Calculated properties

HSE06 + one-dimensional multiphonon theory gives Sn on Ga's site next to a vacancy of O in β-Ga2O3 (C2/m) (on the Ga site with 6 O neighbours at a mean 2.00 Å and the O site with 4 Ga neighbours at a mean 2.01 Å, net spin 1 μB at charge +2 and 0 μB at charge +1, in a metastable form at charge +2 and +1) (remark: one charge is never the lowest (negative U); the pair isn't bound at some charges; from an extrapolated curve; near or past the s-wave limit, so it only shows fast capture; such values missed their lab check badly, and real capture can be far faster) an electron capture cross section by direct multiphonon emission at 300 K for the defect in charge state +2 of 4.4e-13 cm², an electron capture cross section by direct multiphonon emission at 150 K for the defect in charge state +2 of 4.6e-13 cm², an electron capture cross section by direct multiphonon emission at 450 K for the defect in charge state +2 of 4.8e-13 cm², a nonradiative electron capture coefficient at 300 K, direct multiphonon emission, for a center initially in charge state +2 of 1e-05 cm³/s and an activation energy of the electron capture cross-section near 300 K, charge state +2 of 0.00 eV. r²SCAN+rVV10 + harmonic transition-state theory on rescaled rev-vdW-DF2 geometries and vibrations predicts that O penetration into Ru(10-11) (most weakly bound O adatom at a coverage of 4.5 atoms/nm² (3 per cell), the rest remaining adsorbed, from its most stable surface site to its most stable subsurface site within 2.15 Å of the surface) (remark: not checked against measurements) has a lg(k/s⁻¹) at 200 °C of -20.2, a lg(k/s⁻¹) at 300 °C of -14.5 and a lg(k/s⁻¹) at 400 °C of -10.5. r²SCAN+rVV10 predicts that polar orthorhombic (Pca21) ZrO2 with Lu on 6.25% of the cation sites and compensating vacancies on 1.56% of the O sites (ε = +2% (biaxial), (001) film, Zr30Lu2O63 SQS supercell, uniform P reversal, oxygen moving across the cation planes via a Pbcm structure) has a V‡ per cation site of 33.94 Å^3 and a calculated band-gap energy (at the transition state) of 3.2 eV. r²SCAN ΔSCF on r²SCAN+rVV10 geometries gives an F atom (in F5W; bonded to W, and to Hf of the surface; F-W 2.13 Å, F-surface Hf 2.17 Å) of the adsorbed product of the step WF6 → WF5* + F* on bare monoclinic HfO2(-111) (coverage 0.76 per nm²) (remark: its lab check passed, but had no case like this; the product may have lower forms) a F 1s binding energy (referenced to the vacuum level of the adsorbate-free surface, calibrated to one measured line) of 690.38 eV. ωB97M-V/C-PCM//B3LYP-D4 predicts that the aqueous oxidation of the Ge-Si bond of GeH(SiH3)(OH)-SiH3 (a cluster model of SiGe) by H2O2 with F⁻ (3 further explicit waters, etchant at 1 mol/L, its parts already together, multistep oxidation) (remark: this method missed its lab check) has a reactant-complex free energy at 25 °C, referenced to the free reactants of 13.1 kJ mol⁻¹, a Gibbs free energy of the first transition state (Si-O bond formation and H transfer) relative to the separated reactants at 25 °C of 73.6 kJ mol⁻¹, a free energy at 25 °C of the 1st intermediate, before bond scission, taking the separated reactants as zero of 51.5 kJ mol⁻¹, a ΔG‡ of TS2 (2 H transfers) measured from the separated reactants at 25 °C of 77.7 kJ mol⁻¹, a ΔG_rel of the 2nd intermediate vs. free reactants (uncleaved bond), 25 °C of 53.2 kJ mol⁻¹ and a Gibbs energy of the third transition state relative to the separated reactants (Ge-O forms, Ge-Si breaks, O-O breaks and 2 H transfers, 25 °C) of 89.3 kJ/mol. TASK predicts that an N vacancy with added OH near the interface of Si3N4 on the polar faces of GaN (interface 1 (Si3N4 on Ga-polar GaN(0001)), 1.4 Å into the GaN) (remark: one site in one model; the passivant doesn't stay bonded at the defect; includes a wider rearrangement of the stack; the same calculation in HSE06 missed its lab check) has a defect transition level (+2/0) above EV of GaN of 1.38 eV. r²SCAN gives amorphous Si2N2O with one added W atom (+1 charge state, Fermi level at the middle of the gap, averaged over supercells using the most stable site in each) (remark: not checked against measurements; a learned potential made the glass; the guest binds to a flaw of the glass in some cells) an E_sol (ref. bulk W) of 3.88 eV and a solution energy relative to a free W atom of -4.05 eV. r²SCAN+rVV10//rev-vdW-DF2 predicts that the reaction MoO2(acac)2* → MoO(acac)2* + O* on Mo(110) precovered with 4.6 NH per nm² (1.75 nm² cell, acac: acetylacetonate) (remark: the same calculation in rev-vdW-DF2 missed its lab check on clean surfaces' barriers; the barrier may be too high, as the path starts above the reactants' lowest state; the layer rearranges into a higher form than its reference, and a lower one may exist) has an intrinsic activation energy of the surface step, from the adsorbed reactant of 0.69 eV and an ETS relative to the gas-phase reactant of -5.46 eV. HSE06 on r²SCAN geometries gives an O atom (bonded to 4 In at 2.07 to 2.27 Å) in a-In-Zn-O (cation ratio In:Zn = 2:1) (defect-free quenched configuration #3) (remark: such values missed their lab check; a learned potential made the glass) a ¹⁷O C_Q of -2.57 MHz. r²SCAN predicts that a Zn atom (bonded to 4 O; 3.18 Å from the defect) at interstitial H (charge -1; as H on metal; nearest metals In at 1.9 Å, In at 2.0 Å, Ga at 2.7 Å, In at 3.1 Å and Zn at 3.2 Å) in amorphous oxide with a metal composition of In:Ga:Zn = 2:3:1 (remark: such values missed their lab check; a learned potential made the glass; usually not the lowest form at this charge; includes a lasting rearrangement of the glass) has a ⁶⁷Zn quadrupole coupling C_Q (eQV_zz/h) of 20.1 MHz and an EFG asymmetry parameter η of 0.45. HISS gives a nearest-neighbor F_i–Vac_Ga pair in hexagonal gallium nitride (total magnetic moment 0 μB for q = -2 and 1 μB for q = -3) (remark: a lower electronic state was found; one charge is never the lowest (negative U); one vibration describes it poorly; from an extrapolated curve; such values missed their lab check) a S (q = -3, from the q = -2 geometry) of 140. r²SCAN+rVV10 predicts that the reaction Si-O + H2S → Si-SH + H-O of one molecule with one Si-O bond in SiO2 (amorphous, Si:OH = 6:1, model formula Si36O75H6) (arithmetic mean across 3 typical bonds) (remark: this method missed its lab check on reaction energies; the glass is a bond-switching model; at some sites the attacked bond doesn't fully break) has a ΔEr with respect to the isolated gas molecule and the empty glass host (exothermic if < 0) of 1.50 eV. HSE06 on r²SCAN geometries gives an O atom (bonded to 2 In and 1 Ga at 1.86 to 2.24 Å) in amorphous oxide with a metal composition of In:Ga:Zn = 3:1:1 (defect-free quenched configuration #6) (remark: such values missed their lab check; a learned potential made the glass) a ¹⁷O C_Q of 2.71 MHz. r²SCAN+rVV10 predicts that the etch step (*Ge)2GeCl2 → the surface without it + GeCl2(g) (GeCl2 leaving; once the site has reacted with 1 HCl) on (100) germanium with a 2×1 dimer reconstruction and every dimer atom singly H-terminated (A_cell = 1.28 nm²) (remark: this method missed its lab check on barriers; the saddle may be that of another motion) has an activation energy Ea of 2.11 eV, a reverse barrier from the adsorbed products of 0.11 eV and an overall activation energy (maximum energy rise from any state to any later state, desorption included) of 2.62 eV. r²SCAN predicts that a freestanding NW (wire axis ∥ [110], D = 1.28 nm) of hafnium nitride (HfN) (Fm-3m, No. 225) (wire stoichiometry Hf18N18, 36 atoms in the 1D unit cell) (remark: magnetic here, unlike the bulk, perhaps spuriously) has an average bond length change upon relaxation from the ideal cut of -1.3 % and a max. NW cross-sectional width (nucleus to nucleus) of 11.7 Å. optB88-vdW//rev-vdW-DF2 predicts that the reaction SiH4* + Cl* → SiH3* + HCl* on Si-terminated MnP-type RhSi(011) (axes b < a < c) precovered with 8.8 Cl per nm² (slab cell with a surface area of 1.58 nm²) (remark: the same calculation in rev-vdW-DF2 missed its lab check on clean surfaces' barriers; DFT didn't follow the whole path) has an activation energy Ea (reference: reactants adsorbed separately) of 1.21 eV and a reverse activation barrier from the separately adsorbed products of 1.41 eV. transition-state theory on r²SCAN+rVV10 predicts that a single Ag adatom at a B step (with a triangular microfacet) of Al(111) (remark: this method missed its lab check on barriers; only a scale, as the barrier is under 3 kT) has a k_terrace per path for hopping (T = 25 °C) of 1.1e+11 s⁻¹, a k_terrace per path for hopping (T = 100 °C) of 1.8e+11 s⁻¹, a k_terrace per path for hopping (T = 250 °C) of 3.3e+11 s⁻¹ and a k_terrace per path for hopping (T = 400 °C) of 4.5e+11 s⁻¹. LAK on r²SCAN geometries predicts that anatase TiO2 (I41/amd) doped with Sb on 6.25% of the Ti sites (1.8×10²¹ cm⁻³) (periodically repeated neutral dopants, lattice constants fixed at the undoped r2SCAN values, no SOC) (remark: not checked against measurements) has a ΔEV on doping (host-core aligned) of -0.132 eV, a remaining spectral weight at the top of the valence band of 98 %, a Sb character at the top of the valence band of 0.3 %, an EC(doped) − EC(undoped) with the host cores aligned of 0.097 eV, a spectral weight PKm(k) of the conduction band edge state of 90 % and a Sb contribution to the conduction band minimum of 0.1 %. r²SCAN gives the 11 non-hydroxyl O atoms (those within 4 Å of the defect) at interstitial H (charge -1; as a hydroxyl; nearest metals In at 2.5 Å, In at 2.7 Å, In at 2.8 Å, In at 3.2 Å and In at 3.3 Å) in amorphous oxide with a metal composition of In:Ga:Zn = 4:1:1 (remark: not checked against measurements; a learned potential made the glass; metals trap two of the electrons, and in HSE06 such forms are almost never as stable as charge +1; includes a lasting rearrangement of the glass; without the cell's charged background, about 0.2 eV higher per unit of positive charge) an initial-state contribution to the mean oxygen 1s binding-energy shift from the same atoms in the absence of the defect of 0.02 eV. HSE06+D3(BJ) gives V_O near the a-SiO2/1L-MoS2 interface (2-coordinated site (all Si) in amorphous SiO2, 3.5 Å away from interface 2) (remark: one site in one model; includes a wider rearrangement of the stack; not converged with the cell's size; this method missed its lab check) an effective correlation energy U_eff at charge state +1 of -0.69 eV. PBEsol ΔSCF on r²SCAN+rVV10 geometries predicts that an F atom (in F5W; bonded to W; F-W 1.87 Å) of the adsorbed product of the step O-H* + WF6 → O-WF5* + HF on GaAs(110), with one OH on each top Ga and one H on each top As (coverage 0.74 per nm²) (remark: its lab check passed, but had no case like this; the surface is metastable, as it has a lower form; the product may have lower forms; less sure, as electrons probably drifted into a level that the hole pulls down) has a F 1s binding energy (referenced to the vacuum level of the adsorbate-free surface, calibrated to one measured line) of 689.68 eV. B3LYP-D4/C-PCM gives the first transition state of OH⁻-driven Si-C bond cleavage in water for Si(OH)3-CH3, a cluster representing low-k organosilicate glass (OSG) (no further explicit waters, etchant at 1 mol/L, associative path; at this point: Si-O forms) an internuclear distance of the scissile Si–C bond to the leaving group of 1.863 Å, an imaginary frequency magnitude of 200 cm^-1, a forming Si–O bond distance of 2.383 Å and an angle of the bond being formed to the leaving-group bond of 86 deg. r²SCAN+rVV10 predicts that the reaction Al-N-H* + TiCl4 → Al-N-TiCl3* + HCl (next cycle's ligand exchange; following N-H* + AlMe3 → N-AlMe2* + CH4 and then N-AlMe2* + NH3 → N-AlMe(NH2)* + CH4 and then N-AlMe(NH2)* + NH3 → N-Al(NH2)2* + CH4; the grafted Al is bonded to one N and two NH2 of the surface) on (0001)-oriented beta-Si3N4 with surface concentrations of 6.0 NH2/nm2 and 6.0 NH/nm2 (A_cell = 1.50 nm²) (remark: not checked against measurements) has a binding energy of the reactant to the surface (negative if bound) of -2.13 eV, a ΔE from infinitely separated reactants to infinitely separated products of -0.86 eV, a relative energy of the adsorbed product state before desorption (separated reactants = 0) of -1.22 eV and an energy change on desorption of the product molecule (adsorbed → gas) of 0.36 eV. optB88-vdW//rev-vdW-DF2 gives the decomposition of surface-bound CH3CH2O to surface-bound CH3CHO and hydrogen adatom on Ni(111) (remark: not checked against measurements) a reaction energy at infinite separation of the adsorbed species of 0.29 eV. PBEsol on r²SCAN geometries gives Mn_Al in AlSc (Pm-3m, No. 221) (remark: not checked against measurements) a dissolution energy of Mn with elemental bulk Mn and Al as reference states of 0.83 eV. HSE06 gives a nearest-neighbor O_i–Ti_Zr pair in monoclinic zirconia (P21/c, No. 14) (charge +1, spin 1/2, about C1 symmetry, nucleus: O with 3 Zr at 2.06 to 2.14 Å and 1 O at 2.27 Å, 2.27 Å from the atom with the most spin) an a_iso(¹⁷O) of -22.8 MHz, a uniaxial hyperfine constant b of the oxygen-17 nucleus (A∥ = a + 2b) of -21.7 MHz, a nuclear quadrupole coupling constant of ¹⁷O of -1.19 MHz, an EFG asymmetry parameter η of 0.60, a Voronoi spin population of the atom of 0.125 electrons and a local s-channel spin population (PAW-sphere projection) of 0.004 electrons. ωB97M-V/SMD//B3LYP-D4 gives TS3 (aqueous Si–Ge cleavage by OH⁻, SiF3-Ge(GeH3)3 cluster model of SiGe) (3 further explicit waters, etchant at 1 mol/L, associative path; at this point: Si-O forms) a partial charge on the central Si from IAO population analysis of 2.09 e, a net atomic charge of the leaving Ge from IAO population analysis of -0.42 e and a Wiberg bond order of the Si–O bond being formed of 0.06. r²SCAN gives Zr on Sc's site next to Zr on Sc's site in cubic Sc2O3 (Ia-3) (charge -2, on the Sc site with 6 O at 2.08 to 2.16 Å) a Bader effective charge of an individual O atom at a distance of 3.8 Å from the defect center of -1.39 e, a Bader effective charge of an individual O atom at a distance of 4.1 Å from the defect center of -1.37 e, a Bader effective charge of an individual Sc atom at a distance of 4.4 Å from the defect center of 2.06 e, a Bader effective charge of an individual Sc atom at a distance of 4.5 Å from the defect center of 2.06 e and a Bader effective charge of an individual O atom at a distance of 5.1 Å from the defect center of -1.38 e. HSE06 on r²SCAN geometries predicts that the 102 O atoms in a-Ga-Zn-O (cation ratio Ga:Zn = 5:1) (defect-free quenched configuration #6) (remark: such values missed their lab check; a learned potential made the glass) has a site-averaged absolute value of C_Q for ¹⁷O (all O sites) of 5.30 MHz, a magnitude of the ¹⁷O quadrupole coupling constant C_Q averaged over the 93 atoms with 3 metal nearest neighbors of 5.44 MHz and a magnitude of the ¹⁷O quadrupole coupling constant C_Q averaged over the 8 atoms with 4 metal nearest neighbors of 3.42 MHz. r²SCAN with HSE06 band edges predicts that Re_Al in cubic aluminum phosphide has a most positive thermodynamically stable charge state of 2 e and a lower end of the stable charge-state range of 0.00 e. r²SCAN-D4//ωB97X-D3(BJ) gives the gas-phase addition OsO4 + HBr → OsO3(OH)Br (remark: not checked against measurements) an enthalpy change of the reaction at 298 K of 40.3 kJ mol⁻¹. r²SCAN gives an O atom (bonded to 3 Ga; 2.59 Å from the defect) at interstitial H (charge -1; as H on metal; nearest metals Ga at 1.9 Å, In at 1.9 Å, Ga at 3.0 Å, Ga at 3.2 Å and Ga at 3.5 Å) in amorphous In-Ga oxide (In:Ga = 1:5) (remark: not checked against measurements; a learned potential made the glass; usually not the lowest form at this charge; without the cell's charged background, about 0.2 eV higher per unit of positive charge; with the core hole its sign may differ) an O 1s BE shift (initial state only) vs. mean O BE of the defect-free film of 0.24 eV and an initial-state ΔBE(O 1s) vs. the same atom without the defect of 0.30 eV.